DFT results

amorphous phase of InGaZnO4 (3 K/ps quench), Zn atom (bonded to 4 O; 3.82 Å from the defect) at interstitial H (charge -1; as H on metal; nearest metals In at 1.8 Å, Zn at 1.9 Å, Zn at 2.1 Å, Zn at 2.3 Å and In at 3.2 Å) by r2SCAN meta-GGA (remark: not checked against measurements; a learned potential made the glass; usually not the lowest form at this charge; includes a lasting rearrangement of the glass; without the cell's charged background, about 0.2 eV higher per unit of positive charge; with the core hole its sign may differ) → initial-state Zn 1s binding-energy shift (relative to its element's mean in the defect-free film) 0.28 eV, initial-state Zn 1s binding-energy shift (relative to the same atom without the defect) 0.09 eV